Simulation summary

- C<sub>2</sub>CaMnO<sub>6</sub> (R-3): GW (G₀W₀@r2SCAN) calculated energy band gap 6.54 eV